DFT-HSE06 gives the P-Fe pair (P_N–Fe_Ga) in wurtzite gallium nitride (charge -1, spin 2, about Cs symmetry, nucleus: Ga with 4 N at 1.90 to 1.96 Å, 3.22 Å from the atom with the most spin, mean of 2 alike) (remark: the isotropic part lacks core polarization) a ⁶⁹Ga principal hyperfine coupling constant (smallest in magnitude) of 9.26 MHz, an intermediate-magnitude principal value of the ⁶⁹Ga hyperfine tensor of 9.98 MHz and a ⁶⁹Ga principal hyperfine coupling constant (largest in magnitude) of 11.8 MHz.